TaSi2 [P6222], interstitial Li by optB86b-vdW on r2SCAN geometries (remark: not checked against measurements) -> solution energy (against bulk Li) 2.59 eV